| compound | case | theory | height of N above the clean surface's top atoms [Å] | distance from N to the nearest Si [Å] | distance from N to the nearest Ti [Å] | Bader charge of N [e] |
|---|---|---|---|---|---|---|
| atomic N on the Si/Ti-terminated C54-TiSi2(131) surface | a < b < c, areal density 1.4 N nm⁻², lowest-energy site | rev-vdW-DF2 | 0.82 | 1.73 | 1.96 | -1.69 |